| Formula | Space group | Case | Functional | Theoretical smallest valence-to-conduction band gap at the same k-point [eV] |
|---|---|---|---|---|
| Al4P3As | Cm | -3.6% uniaxial strain along [010], other dimensions held | DFT (PBE) | 1.389 |
| monoclinic GeSi2N4 | Cc | - | DFT-LDA | 3.528 |